Calculated properties

compound  space group  case  functional  remark  result
Al2 C4 Ta3 Ti3  P3m1, #156  Ag-on-Ti substitution (AgTi) (site 3 of 3), 16.7% Ag doping  DFT (PBEsol)  -  DOS within ~0.4 eV of EF 0.337 states/eV per atom
C3 Ge1 Ta4  P4̄3m, #215  neutral vacant Ge site (VGe), pure-element reservoirs, 64-atom supercell  DFT (LDA)  -  defect formation energy 1.83 eV
C1 Ru2 Si1(100)  P2₁, #4  film thickness 13.2 Å  DFT (PBE)  doubtful: it includes the strain energy of another functional's geometry  surface energy σ 1.94 J/m2
ordered ZnS₀.₄Se₀.₄Te₀.₂(112̄0)  R3m, #160  film thickness 6.0 Å  DFT (PBE)  -  conduction band minimum below the vacuum level 3.10 eV
ordered Cd₀.₇₅Hg₀.₂₅Te  P4̄3m, #215  Cl-on-Te substitution (ClTe), substituted fraction x = 1/16  MACE-MPA-0 (machine-learned potential)  -  substitution energy E_sub -0.39 eV
Ca₂NCl (calcium nitride chloride)  P3̄m1, #164  (112̄0) surface plane, film thickness 5.4 Å  DFT (PBEsol)  -  ionisation energy 2.09 eV
ordered In₀.₅Ga₀.₂₅Al₀.₂₅Sb  P1, #1  -  DFT (r2SCAN)  -  cell parameter a 4.486 Å; unit-cell parameter b 7.770 Å; cell length c 7.790 Å
LiInW2O6  Fm-3m  -  DFT (PBEsol)  -  bulk modulus K 224 GPa
α-lithium nitride  -  neutral vacant Li site (VLi) (6-fold site), supercell of 32 atoms, under lithium-rich conditions  DFT (PBEsol)  -  defect formation energy 1.33 eV
ordered CoGe₀.₅Si₀.₅(001)  P2₁, #4  film thickness 4.5 Å  SevenNet-l3i5 (machine-learned potential)  -  surface energy σ 1.65 J/m2
Al6 Mo1 Ti1  C2/m, #12  neutral vacant Al site (VAl) (next to 8 Al, 2 Mo and 2 Ti), pure-element reservoirs, 24-atom supercell  PET-MAD-S 1.6 (machine-learned potential)  -  defect formation energy 1.74 eV
C1 Mo1 N1 Ta1(112̄0)  P3m1, #156  film thickness 4.4 Å  DFT (PBE)  doubtful  Fermi-level density of states 0.382 states/eV per atom
Al3 B1 P4  -  ultrathin sheet  PET-OMAD-S+D3(BJ) (machine-learned potential)  doubtful: the cell and its end members may not have kept one structure  alloy formation energy referenced to the corresponding BP and AlP sheets 128.1 meV/atom
rock-salt LiCl  Fm-3m  (001) surface, 12.8 Å film  DFT (PBEsol)  -  surface energy σ 0.17 J/m2
As3 Hg2 I1(001)  C2/c, #15  film thickness 12.5 Å  DFT (PBEsol)  doubtful: it includes the strain energy of another functional's geometry  surface energy σ 0.53 J/m2
Cd1 Se1 Sn1 Te1  R3m, #160  neutral Sn-on-Se antisite (SnSe), 28-atom host supercell  DFT (PBE)  -  DOS within ~0.4 eV of EF 0.234 states/eV per atom
Ge6 Nb1 Ta2  C222, #21  -  PET-MAD-S 1.6 (machine-learned potential)  -  bulk modulus K 140 GPa
ordered In₀.₄Ga₀.₆As₀.₈Sb₀.₂(112̄0)  R3m, #160  film thickness 8.4 Å  DFT (r2SCAN)  -  ionisation energy 5.09 eV
Ga2AlP3  P3m1  (11-20) surface, 7.7 Å film  DFT (PBE)  -  conduction band minimum below the vacuum level 4.24 eV
Ni₂B (dinickel boride)  I4/mcm, #140  -  vdW-DF-cx  -  DOS within ~0.2 eV of EF 0.612 states/eV per atom
Mg3 S2 Te1  P3m1, #156  Al-on-Mg substitution (AlMg) (next to 1 S and 3 Te), substituted fraction x = 1/12  RPBE+D3  doubtful: it includes the strain energy of another functional's geometry  substitution energy E_sub 1.84 eV
VPBr  P3m1  sheet, 3 layers  optB88-vdW  -  calculated electronic band gap 0.00 eV
Bi1 Sb1 Se1 Te2  R3m, #160  ultrathin sheet, 2-layer stack  hybrid DFT (HSE06)  -  calculated direct gap Eg,dir 0.752 eV
AlB2-type yttrium disilicide(112̄0)  -  film thickness 6.1 Å  WC  doubtful: it includes the strain energy of another functional's geometry  surface energy σ 0.83 J/m2